Calculated properties

crystal & space group & system & functional & remark & result \\
\hline
β-silicon nitride & - & vanadium atom occupying a Si lattice site, charge -1, spin 1, about Cs symmetry, nucleus: V with 4 N at 1.88 to 1.94 Å, part of the defect and with the most spin & r2SCAN on HSE06 geometries & not checked against measurements & quadrupole coupling eQVzz/h of ⁵¹V 2.01 MHz \\
Pca2₁ Hf$_{0.5}$Zr$_{0.5}$O$_{2}$ with Ba on 6.25% and Nb on 12.5% of the cation sites & - & stress-free, one quasi-random Hf13Zr13Nb4Ba2O64 cell, uniform polarization reversal with the polar and spacer layers swapping roles & DFT-PBEsol & the same calculation in r2SCAN+rVV10 missed its lab check; another path to the same state is lower; real films switch at far lower fields & intrinsic coercive field from the path's steepest slope (forward) 11.2 MV/cm; intrinsic coercive field from the path's steepest slope (backward) 10.1 MV/cm \\
the reaction CN* → C* + N* on Ir(111) precovered with 5.8 N per nm² & - & 1.03 nm² cell & harmonic transition-state theory on r2SCAN+rVV10//rev-vdW-DF2 & the same calculation in rev-vdW-DF2 missed its lab check on clean surfaces' barriers; the barrier may be too high, as the path starts above the reactants' lowest state & log10 of the forward rate constant in s⁻¹ (200 °C) -17.3; log10 of the forward rate constant in s⁻¹ (300 °C) -12.2; log10 of the forward rate constant in s⁻¹ (400 °C) -8.6; log10 of the backward rate constant in s⁻¹ (300 °C, per site at unit coverages) -1.2 \\
ZrSiO4 & I41/amd & Re on Si's site & hybrid DFT (HSE06) & spin-orbit coupling matters here, and is left out; less sure for a partly filled d or f shell; the host's gap may be too narrow & transition level above valence band (0/-1) 5.08 eV; transition level below conduction band (0/-1) 1.38 eV; transition level above valence band (-1/-3) 5.63 eV; transition level below conduction band (-1/-3) 0.83 eV \\
aqueous oxidation of the Si-Sb bond of SiF3-SbH2 (a cluster model of antimony-doped silicon) by peracetic acid & - & 3 further explicit waters, etchant at 1 mol/L, multistep oxidation & ωB97M-V/SMD//B3LYP-D4 & this method missed its lab check & Gibbs energy barrier at 25 °C (largest rise from the reactants or any minimum reached first) 50.0 kJ/mol; log10 of the Eyring rate per bond in s⁻¹ (25 °C, 1 mol/L of etchant) 4.0; log10 of the second-order Eyring rate constant per bond in L mol⁻¹ s⁻¹ (25 °C, dilute limit) 4.0 \\
Ni(PF$_{3}$)$_{2}$* dissociation to Ni(PF$_{3}$)* + PF$_{3}$* on Ni$_{2}$Al$_{3}$(10$\bar{1}$1)-Al & - & - & rev-vdW-DF2 & - & Ni-P distance in the transition state (breaking bond) 2.61 Å; magnitude of the transition state's imaginary frequency (rigid slab) 47 cm-1; net Bader charge on the adsorbate in the transition state -2.05 e; zero-point correction to the forward barrier -0.03 eV \\
Al(CH$_{2}$CHCH$_{2}$)(C$_{2}$H$_{5}$)* dissociation to Al(C$_{2}$H$_{5}$)* + CH$_{2}$CHCH$_{2}$* on NiAl(100)-Al & - & - & optB88-vdW//rev-vdW-DF2 & the same calculation in rev-vdW-DF2 missed its lab check & activation barrier from the adsorbed reactant 0.10 eV \\
wurtzite aluminum nitride & P6$_{3}$mc, #186 & Os atom occupying an Al lattice site, charge 0, spin 1/2, about Cs symmetry, nucleus: Al with 4 N at 1.88 to 1.91 Å, 3.25 Å from the atom with the most spin & PBEsol on HSE06 geometries & - & quadrupole coupling eQVzz/h of ²⁷Al 3.19 MHz; net spin on the atom (in its Voronoi cell) 0.004 electrons \\
thermal ALD of Rh on Rh(211) from [RhCl(PF3)2]2, then SiH4 & - & doses: 10 Pa for 2 s then 100 Pa for 10 s, with 5 s purges & a mean-field microkinetic model on RPBE//rev-vdW-DF2 (worse than guessing on published processes) & this model missed its lab check; every site acts as a step edge in the model; some by-products' volatility is assumed; saturation is unsure, as dense layers rebuild the surface; unlimited, CVD-like growth from an endless supply of gas & net Rh growth per cycle (400 °C) 73 atoms/nm² \\
amorphous indium gallium zinc oxide with an atomic ratio of In:Ga:Zn = 5:1:6 & - & Zn atom (bonded to 4 O; 3.52 Å from the defect) at interstitial H (charge +1; as a hydroxyl; nearest metals Zn at 2.4 Å, Ga at 2.5 Å, In at 2.7 Å, In at 2.7 Å and In at 3.0 Å) & DFT (r2SCAN) & not checked against measurements; a learned potential made the glass; includes a lasting rearrangement of the glass; without the cell's charged background, about 0.2 eV higher per unit of positive charge; with the core hole its sign may differ & initial-state Zn 1s binding-energy shift (relative to its element's mean in the defect-free film) 0.13 eV; initial-state Zn 1s binding-energy shift (relative to the same atom without the defect) 0.00 eV \\
clean Cu$_{2}$O(111) with adsorbed SiH$_{3}$(NiPr$_{2}$) & - & coverage 0.81 per nm², reacted: split into SiC6H16N (on Cu and O) and H (on Cu), 1 Si-H bond opened & rev-vdW-DF2//r2SCAN+rVV10 & not checked against measurements; other products may be lower & reactive adsorption energy from the gas (negative if exothermic) -2.15 eV \\
a Si vacancy with added 2 H near the interface of HfO2/SiO2 on Si(001) & - & 3.0 Å into the Si from interface 1, the upper (001) face of Si against SiO2 & hybrid DFT (HSE06) & one site in one model; a nearby site is lower; a lower state of another sort isn't counted; not checked against measurements & passivation reaction energy (negative if exothermic) exchanging atoms with H2 molecules (Fermi level at mid-gap of Si) -1.82 eV \\
Mo(110), with half a layer of O in threefold hollows (2×1) & - & one impact of a neutral 15 eV Ar atom, incident along the normal, aimed at a point 0.1 Å from the highest atom, which is O, on a line that passes 0.10 Å from O 1.1 Å above the top and 1.65 Å from Mo at the top, slab at 0 K, depths below the host's highest atom, negative above it & r2SCAN molecular dynamics & one trajectory, not a mean & kinetic energy of the projectile (at 94.7 fs) 1.72 eV; kinetic energy of the projectile (at 115.7 fs) 1.83 eV; kinetic energy of the projectile (at 136.7 fs) 1.84 eV; kinetic energy of the projectile (at 157.7 fs) 1.82 eV \\
amorphous InGaZnO4 with 6.9 OH per nm² & - & band of the bend of OH bonded to Ga (one mode per cell) at the reacting site before the step O-Si(SiCl3)Cl2* + H2O → O-Si(SiCl3)Cl(OH)* + HCl (earlier: Si2Cl6 binds at O-H and loses Cl as HCl; SiCl3 = trichlorosilyl), 1.2 nm² cell & DFT-PBEsol & not checked against measurements; one small patch, and a learned potential made the glass & infrared intensity (per cell, field normal to the surface) 9.9 km/mol \\
wz-GaN:Mg,Zr with 8.33% Mg and 8.33% Zr as percentages of all cation sites & - & (0001) film at -2% biaxial strain, one quasi-random Ga40Mg4Zr4N48 cell, uniform polarization reversal through the layered hexagonal structure & r2SCAN+rVV10 & - & volume per cation site (at the transition state) 22.66 Å³; c/a ratio (at the transition state) 1.647; computed band gap (at the transition state) 2.21 eV \\
Ga$_{2}$O$_{3}$ with an amorphous structure & - & O atom (bonded to 3 Ga; 1.53 Å from the defect) at interstitial H (charge -1; as a hydroxyl; nearest metals Ga at 2.4 Å, Ga at 2.4 Å, Ga at 2.6 Å, Ga at 2.6 Å and Ga at 2.6 Å) & DFT (r2SCAN) & not checked against measurements; a learned potential made the glass; metals trap two of the electrons; includes a lasting rearrangement of the glass; without the cell's charged background, about 0.2 eV higher per unit of positive charge; with the core hole its sign may differ & initial-state O 1s binding-energy shift (relative to its element's mean in the defect-free film) -0.24 eV; initial-state O 1s binding-energy shift (relative to the same atom without the defect) 0.21 eV \\
tetragonal (P42/nmc) ZrO2 with N on 3.12% of the anion sites and Cl on 3.12% of the anion sites & - & stress-free, Zr32O60N2Cl2 cell & HSE06 on r2SCAN+rVV10 geometries & not checked against measurements; the tetragonal cell is distorted, and is tetragonal only on average & computed band gap (counting any defect levels) 5.07 eV \\
rutile tin dioxide & P4$_{2}$/mnm, #136 & Tc atom occupying a Sn lattice site, net spin 1 μB at charge +2 and 2 μB at charge +1 & DFT (r2SCAN) & this method missed its lab check & transition level above valence band (+2/+1) 0.32 eV; transition level below conduction band (+2/+1) 1.46 eV \\
amorphous oxide of Ga and Zn in the atomic ratio 2:1 & - & O atom (neighbours Ga at 1.86 Å (which has 4 O), Ga at 1.90 Å (5 O), Ga at 2.04 Å (5 O); 3.81 Å from the defect) at an O vacancy (charge 0; the missing O was bonded to 3 Ga; nearest metals Ga at 1.4 Å, Ga at 1.6 Å, Ga at 2.3 Å, Zn at 3.2 Å and Ga at 3.3 Å) & r2SCAN with half a core hole & such values missed their lab check; a learned potential made the glass & shift of the onset of the O K-edge absorption (relative to the same atom without the defect) -0.28 eV; shift of the centroid of the O K-edge absorption (relative to the same atom without the defect) 0.12 eV \\
clean m-HfO$_{2}$(001) & - & reacted SiF4 (split into F3Si (on Hf and O) and F (on Hf)), coverage 0.95 per nm² & r2SCAN on r2SCAN+rVV10 geometries & the surface is metastable, as it has a lower form; other products may be lower & shift of the vacuum level by the adsorbate (relative to the adsorbate-free surface) 0.26 eV \\
Ge(100) 2×1 with both atoms of every dimer bearing one Cl & - & etch step (*Ge)GeCl3 + Br(g) → *Ge• + GeBrCl3(g) (Br• breaking the last Ge-Ge back bond; once the site has reacted with 2 Cl2), 1.28 nm² cell & transition-state theory on HSE06-D3(BJ)//r2SCAN+rVV10 with a ωB97M-V cluster correction & r2SCAN+rVV10 missed its lab check on barriers; includes the strain of a crowded layer; semilocal DFT tends to lower or remove radicals' barriers & log10 of the rate constant of crossing the barrier in s⁻¹ (from the adsorbed state, 25 °C) 2.1; log10 of the rate constant of crossing the barrier in s⁻¹ (from the adsorbed state, 250 °C) 6.6 \\
wurtzite gallium nitride & - & Mg–Mn defect pair (Mg$_{\mathrm{Ga}}$–Mn$_{\mathrm{Ga}}$), charge 0, spin 3/2, about Cs symmetry, nucleus: Mn with 4 N at 1.81 to 1.94 Å, part of the defect and with the most spin & DD-PBE0 on HSE06 geometries & - & net spin on the atom (in its Voronoi cell) 2.969 electrons \\
amorphous oxide of In and Ga in the atomic ratio 1:2 & - & O atom (bonded to 1 In and 2 Ga; 2.95 Å from the defect) (the higher in shift of 2 such) at an O vacancy holding one H (charge +1; as H on metal; the missing O was bonded to 2 In and 1 Ga; nearest metals Ga at 1.9 Å, In at 2.7 Å, Ga at 3.0 Å, Ga at 3.2 Å and In at 3.2 Å) & DFT (r2SCAN) & not checked against measurements; a learned potential made the glass; without the cell's charged background, about 0.2 eV higher per unit of positive charge; with the core hole its sign may differ & initial-state O 1s binding-energy shift (relative to its element's mean in the defect-free film) 0.29 eV; initial-state O 1s binding-energy shift (relative to the same atom without the defect) -0.04 eV \\
GaN with SiO$_{2}$ films on its polar faces & - & added S atom (bonded to 3 Ga at 2.22 to 2.25 Å; 0.4 Å into the GaN from the interface at the N face (000-1) of GaN) at an N dangling bond (backed by three Ga) with S in place of the N (charge 0; 0.4 Å into the GaN from the interface at the N face (000-1) of GaN) in a stack & r2SCAN ΔSCF on HSE06 geometries & atoms' shifts narrowly missed their lab check; one small model of the interface & core-level S 2p3/2 binding energy (from the valence band maximum of GaN, calibrated to one measured line) 160.58 eV \\